Calculated properties

We ran r2SCAN+rVV10 on EtOH adsorbed on fluorinated bixbyite Y2O3(111), with 3.1 bridging F per nm² (intact molecule, surface coverage 0.52 nm^-2) and found that its shortest bond from adsorbate O to surface Y is 2.41 Å, its d_min(H···F) for O-H···F hydrogen bonds donated by the adsorbate is 1.64 Å, its largest change in O-H bond length on adsorption is 0.028 Å and its largest change in C-O bond length on adsorption is 0.016 Å.